Computed values

DFT (r2SCAN) gives K2LiBO3 [C2] a highest Γ-point phonon frequency without LO–TO splitting of 1283 cm⁻¹, a frequency of the most intense Raman mode in the 700–1400 cm⁻¹ range of 890 cm⁻¹, a scattering efficiency S of the strongest band at Raman shifts from 700 to 1400 cm⁻¹ of 14.5 10⁻⁹ per cm and steradian, a peak area of the strongest Raman mode in the 700–1400 cm⁻¹ region normalized to the area of the entire spectrum of 38 % and a differential Raman cross-section per unit volume summed over all non-LO lines between 700 and 1400 cm⁻¹ of 18.0 10⁻⁹ per cm and steradian.